Simulation summary

* Al4TiO8 in C2/m: RS-DDH calculated minimum direct band gap 5.290 eV
* Bi2 Mg4 O1 in #139: r2SCANh calculated minimum direct band gap 1.425 eV
* ordered Cd<sub>0.8</sub>Hg<sub>0.2</sub>S<sub>0.2</sub>Se<sub>0.8</sub> in #160: HSE06 calculated minimum direct band gap 0.952 eV
* CsLi2Sb in Fm-3m: HSE06 calculated minimum direct band gap 1.704 eV, directional harmonic mean hole mass ⟨1/m<sub>h</sub>*⟩⁻¹ 0.233 m0
* Al5AsSb4 in I-4, at 1 GPa: PBEsol calculated minimum direct band gap 1.542 eV
* magnesium metavanadate in #12: HSE06 (remark: doubtful: the cells may differ in a second way, such as a distortion that only some of them made, so their differences needn't come from the stated change) calculated minimum direct band gap 4.292 eV
* CaZn2WO6 in R3: LDA calculated minimum direct band gap 2.983 eV
* thallium hexachloroplatinate in #225: HSE06 calculated minimum direct band gap 2.752 eV
* Al3 O7 P1 in #160: LDA calculated minimum direct band gap 5.604 eV
* Ga3PAs2 in P3m1, +1% uniaxial strain along [0001]: RS-DDH calculated minimum direct band gap 1.286 eV
* BSe in Fmm2: HSE06 calculated minimum direct band gap 4.019 eV
* Os1 Ru1 Sb4 in #10: HSE06 calculated minimum direct band gap 1.204 eV